transition-state theory on RPBE//r²SCAN+rVV10 run on α-cristobalite SiO₂(101) terminated by 4.9 non-geminal single silanol groups per nm², reaction O-Fe(iPr-amd)* + NH3 → O-Fe(NH2)* + HiPr-amd (co-reactant's ligand exchange; following O-H* + Fe(iPr-amd)2 → O-Fe(iPr-amd)* + HiPr-amd; the grafted Fe is bonded to one O and one OH of the surface; iPr-amd = N,N'-diisopropylacetamidinato), 1.63 nm² surface cell (remark: r2SCAN+rVV10 missed its lab check on barriers) finished: log10 of the rate constant of crossing the barrier in s⁻¹ (from the adsorbed state, 300 °C) = 7.3, log10 of the rate constant of crossing the barrier in s⁻¹ (from the adsorbed state, 400 °C) = 8.0
transition-state theory on HSE06-D3(BJ)//r²SCAN+rVV10 run on otherwise Cl-terminated Si(001)-(2×1), reaction Si2Cl6(g) → Si2Cl5* + Cl* (dissociative adsorption) at the two atoms of one dimer (bare Si and bare Si), 2.36 nm² supercell (remark: r2SCAN+rVV10 missed its lab check on barriers) finished: log10 of the rate constant of crossing the barrier in s⁻¹ (from the adsorbed state, 800 °C) = 9.8, log10 of the rate constant of crossing the barrier in s⁻¹ (from the adsorbed state, 1000 °C) = 10.2
transition-state theory on HSE06-D3(BJ)//r²SCAN+rVV10 with a ωB97M-V cluster correction run on β-Si₃N₄(0001) (NH₂: 6.0/nm², NH: 6.0/nm²), reaction N-SiH2(SiH3)* + NH3 → N-SiH2(NH2)* + SiH4 (co-reactant's ligand exchange; following N-H* + Si3H8 → N-SiH2(SiH3)* + SiH4; the grafted Si is bonded to one NH of the surface), 1.50 nm² supercell (remark: r2SCAN+rVV10 missed its lab check on barriers) finished: log10 of the rate constant of crossing the barrier in s⁻¹ (from the adsorbed state, 300 °C) = 1.1, log10 of the rate constant of crossing the barrier in s⁻¹ (from the adsorbed state, 400 °C) = 2.6
transition-state theory on r²SCAN+rVV10 run on otherwise H-covered Si(001)-2×1, with its top layer of Ge, reaction Ga(C2H5)2* → GaH(C2H5)* + C2H4(g) (β-hydride elimination; the group's β H atom goes to the Ga atom that bore the alkyl) at the two atoms of one dimer (Ge-Ga(C2H5)2 and Ge-H), 2.36 nm² supercell (remark: not checked against measurements; the products lie above the transition state) finished: log10 of the rate constant of crossing the barrier in s⁻¹ (400 °C) = 3.2, log10 of the rate constant of crossing the barrier in s⁻¹ (600 °C) = 5.3, log10 of the rate constant of crossing the barrier in s⁻¹ (800 °C) = 6.6, log10 of the rate constant of crossing the barrier in s⁻¹ (1000 °C) = 7.5
transition-state theory on HSE06-D3(BJ)//r²SCAN+rVV10 with a ωB97M-V cluster correction run on germanium (100) surface in the 2×1 reconstruction with one bromine atom at each end of every dimer, etch step (*Ge)2(*GeBr)GeBr + H2O(g) + H2O(g) → (*Ge)2(*GeBr)Ge(OH) + HBr(g) + H2O(g) (H2O replacing Br, with a second H2O as the proton's relay), 1.28 nm² surface cell (remark: r2SCAN+rVV10 missed its lab check on barriers; the products lie above the transition state; the saddle may be that of another motion) finished: log10 of the rate constant of crossing the barrier in s⁻¹ (from the adsorbed state, 25 °C) = -9.0, log10 of the rate constant of crossing the barrier in s⁻¹ (from the adsorbed state, 250 °C) = -0.4, log10 of the rate constant of crossing the barrier in s⁻¹ (from the adsorbed state, 600 °C) = 4.0
transition-state theory on rev-vdW-DF2//r²SCAN+rVV10 run on hydroxylated monoclinic HfO2(-111), with 2.3 terminal OH and 2.3 bridging OH per nm², reaction O-H* + GaMe3 → O-GaMe2* + CH4 (first ligand exchange), 1.31 nm² cell (remark: r2SCAN+rVV10 missed its lab check on barriers; other bonds change too) finished: log10 of the rate constant of crossing the barrier in s⁻¹ (from the adsorbed state, 400 °C) = 9.8